Computed values

According to PBEsol, PtPd2La3Li3Si3 (No. 44) (remark: doubtful) has a directional harmonic mean hole mass ⟨1/m_h*⟩⁻¹ of 0.278 mₑ.

At the PBEsol level, Rb2SCl4 (No. 139) (remark: doubtful: two programs disagree under PBEsol) shows a directional harmonic mean hole mass ⟨1/m_h*⟩⁻¹ of 7.181 mₑ.

At the mBEEF level, Mg2SeS (P-4m2) (-3% uniaxial strain along [100], other dimensions held) (remark: doubtful) shows a directional harmonic mean hole mass ⟨1/m_h*⟩⁻¹ of 0.704 mₑ.

At the LDA level, BiCsSSe (No. 160) (remark: doubtful) shows a directional harmonic mean hole mass ⟨1/m_h*⟩⁻¹ of 0.597 mₑ.

At the r2SCAN+D3(BJ) level, ZnPbTe2 (No. 160) (biaxially strained by -1% in the (0001) plane) shows a directional harmonic mean hole mass ⟨1/m_h*⟩⁻¹ of 0.394 mₑ, a total energy per atom referenced to zero strain of 1.545 meV per atom and a half-trace of the in-plane stress tensor (compression negative) of -0.709 GPa.

According to rVV10, C18H10F2N2 (No. 14) (remark: doubtful) has a directional harmonic mean hole mass ⟨1/m_h*⟩⁻¹ of 5.964 mₑ.

At the PBEsol level, YTeS (Cm) (remark: doubtful) shows a directional harmonic mean hole mass ⟨1/m_h*⟩⁻¹ of 0.736 mₑ.

According to PBEsol+D3, LaRbSe2 (No. 166) (constrained to the RbLaS2 lattice) has a directional harmonic mean hole mass ⟨1/m_h*⟩⁻¹ of 0.537 mₑ, a polycrystalline shear modulus in the Voigt-Reuss-Hill approximation of 24.58 GPa, a Young's modulus (Voigt–Reuss–Hill average) of 63.87 GPa, an elastic constant C11 of 88.33 GPa and an elastic constant C12 of 31.77 GPa.

According to v2-sregTM, ZnAs2Te (No. 160) (ε_biax = +1% in the (0001) plane, all other strains zero) has a directional harmonic mean hole mass ⟨1/m_h*⟩⁻¹ of 0.260 mₑ.

At the PBEsol level, CsAsS3 (No. 71) shows a directional harmonic mean hole mass ⟨1/m_h*⟩⁻¹ of 1.037 mₑ.

At the r2SCAN level, Al6GaIn3As6Sb4 (No. 5) shows a directional harmonic mean hole mass ⟨1/m_h*⟩⁻¹ of 0.174 mₑ.

According to MS-PBEl, C4H7I2NS2 (Cc) (at 5 GPa) (remark: doubtful) has a directional harmonic mean hole mass ⟨1/m_h*⟩⁻¹ of 2.310 mₑ.